DFT results

r2SCAN meta-GGA predicts that Li$_{2}$PdSb (lithium palladium antimonide) in Fm$\bar{3}$m has a density ρ of 6.47 g cm⁻³, a formation energy with respect to competing phases of 168 meV/atom, a cohesive energy per atom of 2.98 eV/atom and a N(E$_{F}$) of 0.31 per eV per atom. r2SCAN meta-GGA gives CoRhO3 in R-3 a B$_{0}$ of 264 GPa.